Computed values

When a surface Cu atom (bonded to 2 O, and to Si of the adsorbate; 0.3 Å below the adsorbate-free surface's top heavy atom) beside reacted Si2H6 (split into SiH3 (on Cu and O) and SiH3 (on Cu)) on pristine Cu2O(111) (at a coverage of 0.81/nm²) is calculated with r2SCAN ΔSCF on r2SCAN+rVV10 geometries (remark: its lab check passed, but had no case like this; another termination may be more stable; the surface is metastable, as it has a lower form; includes a rearrangement of the slab; other products may be lower; less sure for a transition metal in a compound), the core-level Cu 2p3/2 binding-energy shift (relative to the substrate's own line) is 0.37 eV, the initial-state part of the Cu 2p3/2 shift (relative to the substrate's own line) is -0.08 eV and the final-state (screening) part of the Cu 2p3/2 shift (relative to the substrate's own line) is 0.45 eV.